Simulation summary

We ran transition-state theory with Eckart tunneling on ωB97M-V//ωB97X-D3(BJ) on the reaction of Rh(CH2CHCH2)3 with Si2H6 to form Rh(CH2CHCH2)2(SiH3) and SiH3CH2CHCH2 in the gas phase (remark: not checked against measurements) and found that its log10 of the fraction of collisions leading to reaction at 100 °C (high-pressure limit) is -11.6, its log10 of the fraction of collisions leading to reaction at 200 °C (high-pressure limit) is -10.4, its log10 of the fraction of collisions leading to reaction at 300 °C (high-pressure limit) is -9.7 and its log10 of the fraction of collisions leading to reaction at 400 °C (high-pressure limit) is -9.1. When the reaction Ru(chd)(CO)3 → C9H7O3Ru* + H* (by C-H scission; Ru(chd)(CO)3 = tricarbonyl(1,3-cyclohexadiene)ruthenium) on clean Ru(0001) (1.01 nm² cell) is calculated with r2SCAN+rVV10 (remark: not checked against measurements), the ΔE_rxn (separated reactants → adsorbed products) is -3.67 eV. When an In atom (bonded to 5 O; 3.29 Å from the defect) at an O vacancy (charge +2; the missing O was bonded to 1 In, 2 Ga and 1 Zn; nearest metals Ga at 2.2 Å, Ga at 2.2 Å, In at 2.3 Å, Zn at 2.7 Å and In at 3.3 Å) in InGaZnO4 with an amorphous structure is calculated with DFT-r2SCAN (remark: not checked against measurements; a learned potential made the glass; without the cell's charged background, about 0.2 eV higher per unit of positive charge; with the core hole its sign may differ), the initial-state In 1s core-level binding energy shift relative to the In average in the defect-free film is 0.32 eV and the ΔEB(In 1s, initial state) with respect to the same site in the defect-free cell is 0.12 eV. When the aqueous oxidation of the Si-Sn bond of SiH2(OH)-SnH3 (a cluster model of SiGeSn) by H2O2 (3 further explicit waters, etchant at 1 mol/L, multistep oxidation) is calculated with r2SCAN-D4/SMD//B3LYP-D4 (remark: this method missed its lab check; a lower path may exist), the Gibbs free energy of activation ΔG‡ at 25 °C for the greatest climb from the reactants or any previously reached minimum is 49.0 kJ mol⁻¹ and the log10 of the Eyring rate constant per bond (s⁻¹) at 25 °C and 1 M etchant is 4.2. We ran DFT-HSE06 on Sn on Si's site next to interstitial H in alpha-quartz SiO2 in P3221 (charge 0, spin 1/2, about C1 symmetry, nucleus: O with 2 Si at 1.62 Å, 3.4 Å from the atom with the most spin) and found that its local p-channel spin population (PAW-sphere projection) is 0.005 electrons. When C2H2 on Ir(211) is calculated with rev-vdW-DF2 (remark: this method missed its lab check), the surface binding energy of the adsorbate, Eb (negative if bound) is -3.42 eV and the reaction energy of formation from gaseous CH4 and gaseous H2 is 1.08 eV. When the gas-phase reaction Ir(EtCp)(cod) + HF → IrF(cod) + EtCpH (cod: 1,5-cyclooctadiene) is calculated with CCSD(T)//PBE0-D3(BJ) (remark: not checked against measurements), the molar enthalpy of reaction, Δ_rH_m, at 298 K is 196.8 kJ mol⁻¹. When the reaction ZrI* + F* + HI(g) → ZrI2* + HF(g) at a top Zr atom (originally bonded to already come out onto the surface, 6.4 Å from its site, and has 6 F) on F-covered monoclinic ZrO2(-111), 18.0 F atoms/nm² (in a rebuilt form of the surface, 1.33 nm² cell) is calculated with rev-vdW-DF2//r2SCAN+rVV10 (remark: not checked against measurements; a state may be metastable; the surface has many rebuilt forms, and lower ones may exist; the surface is metastable, as it has a lower form), the ligand uptake energy (negative = exothermic) is 0.40 eV. When the gas-phase dissociative electron attachment e⁻ + PH2(OEt) → PH(OEt) + H⁻ is calculated with r2SCAN-D4//ωB97X-D3(BJ) (remark: not checked against measurements), the thermodynamic threshold (T = 0 K) is 2.48 eV. When Sr_Hf-H_i in baddeleyite-type HfO2 (net spin 1 μB at charge -2 and 0 μB at charge -3) is calculated with DFT-r2SCAN (remark: one charge is never the lowest (negative U); the pair isn't bound at some charges; one vibration describes it poorly; such values missed their lab check), the S (q = -2, from the q = -3 geometry) is 53, the effective phonon energy ħΩ in charge state -2, along the -2/-3 configuration coordinate is 23 meV, the S (q = -3, from the q = -2 geometry) is 65 and the effective phonon energy ħΩ in charge state -3, along the -2/-3 configuration coordinate is 30 meV. When an O atom (bonded to 3 In; 3.85 Å from the defect) at an O vacancy holding one H (charge +1; as H on metal; the missing O was bonded to 3 In; nearest metals In at 1.9 Å, In at 2.0 Å, In at 2.9 Å, In at 3.6 Å and In at 3.7 Å) in In2O3 with an amorphous structure is calculated with HSE06 on r2SCAN geometries (remark: such values missed their lab check; a learned potential made the glass), the oxygen-17 quadrupolar coupling C_Q is 5.24 MHz. When the first intermediate in the aqueous cleavage of the Si-Si bond of SiH2-SiH2 in the ring SiH2(SiH2)4 (a cluster model of amorphous silicon) by F⁻ (3 further explicit waters, etchant at 1 mol/L, associative path; at this point: adduct) is calculated with B3LYP-D4/C-PCM, the Si–Si distance to the leaving group is 2.349 Å, the Si–F distance to the incoming group is 1.993 Å and the new bond–leaving group bond angle is 90 °. We ran RPBE on the Σ75 (7-51)[11-2] symmetric tilt grain boundary in rock-salt TiC (remark: not checked against measurements) and found that its specific grain boundary energy is 2.076 J m⁻². We ran r2SCAN on r2SCAN+rVV10 geometries on an S atom (bonded to H and C, and to 2 Co of the surface) of intact adsorbed EtSH on clean Co(0001) (coverage 1.19 per nm²) (remark: at best metastable, as a reacted form is lower) and found that its Bader effective charge of sulfur in the ground state is -0.09 e, its final-state partial charge on S from Bader analysis, including the charge of the core hole is -0.26 e and its number of electrons gained by the adsorbate on core-hole formation from Bader analysis, which overestimates the charge transfer is 0.76. When an O atom (bonded to 3 In and 1 Ga; 3.72 Å from the defect) at an O vacancy (charge 0; the missing O was bonded to 3 In and 1 Zn; nearest metals In at 1.7 Å, In at 2.1 Å, Zn at 2.3 Å, In at 2.4 Å and Zn at 3.3 Å) in amorphous In-Ga-Zn oxide (In:Ga:Zn = 4:1:1) is calculated with DFT-r2SCAN (remark: such values missed their lab check; a learned potential made the glass; it may ionize in a larger cell), the oxygen-17 quadrupolar coupling C_Q is 2.04 MHz and the electric-field-gradient (EFG) asymmetry η is 0.77. We ran one-shot HSE06 on r2SCAN+rVV10 orbitals and geometries on a free-standing (-111) film of 2 cation layers cut from monoclinic (P21/c) ZrO2 (with 4 H2O taken up on each face per 44 Å² cell) (remark: not checked against measurements; some molecules are loosely bound and turn easily; sensitive to the arrangement of H) and found that its ionisation potential shift relative to the clean slab (measured from the bulk valence band maximum, averaged over the two faces) is -1.45 eV. When Ru/Si-terminated RuSi(110) (CsCl structure) with one Si atom at a depth of 4.2 Å replaced by C (C relaxes off the site) is calculated with rev-vdW-DF2 (remark: this method missed its lab check on pure metals), the substitutional defect formation energy (μ_C from gaseous CH4 minus 2 H2, μ_Si from bulk solid Si) is 4.01 eV. We ran ωB97M-V//ωB97X-D3(BJ) on the gas-phase dissociation GaCl3(thf)⁺ → GaCl2(thf) + Cl⁺ (thf: tetrahydrofuran) (remark: not checked against measurements) and found that its fragmentation energy at 0 K is 7.47 eV. When Pt_Si-C_i in Si (charge +1, spin 1/2, about Cs symmetry, nucleus: Si with 4 Si at 2.34 to 2.36 Å, 3.19 Å from the atom with the most spin, mean of 2 alike) is calculated with r2SCAN on HSE06 geometries, the Voronoi spin population of the atom is 0.034 electrons. When the vapor-phase conversion of BBr3 and BH3 into BHBr2 and BH2Br by exchange of ligands is calculated with PW6B95-D3(BJ)//ωB97X-D3(BJ) (remark: not checked against measurements), the H(products) − H(reactants) at 298 K is -29.0 kJ mol⁻¹. When e + CF3CH=CHCF3 → H + CF3CHCCF3+ + 2e (dissociative ionization, gas phase) (parent molecule: (E)-1,1,1,4,4,4-hexafluoro-2-butene) is calculated with ωB97M-V//ωB97X-D3(BJ), the thermodynamic threshold (T = 0 K) is 14.58 eV. We ran ωB97M-V without VV10//ωB97X-D3(BJ) on gaseous Hf(CF3)(OMe)3 (name: trimethoxo(trifluoromethyl)hafnium) and found that its permanent dipole moment (PDM) is 5.18 D. We ran CCSD(T)//ωB97X-D3(BJ) on the gas-phase dissociative ionization e⁻ + InMe2(OH2) → InMe(OH2) + CH3⁺ + 2 e⁻ (remark: not checked against measurements) and found that its thermodynamic threshold (T = 0 K) is 10.90 eV. When an isolated neutral Se–Cd atom pair (lowest electronic state found) is calculated with scalar-relativistic r2SCAN, the energy of the HOMO with the atoms 1.3 Å apart is -6.69 eV, the energy of the HOMO with the atoms 1.4 Å apart is -6.52 eV, the energy of the HOMO with the atoms 1.5 Å apart is -6.36 eV, the energy of the HOMO with the atoms 1.6 Å apart is -6.22 eV, the energy of the HOMO with the atoms 1.8 Å apart is -5.93 eV and the energy of the HOMO with the atoms 2 Å apart is -5.66 eV.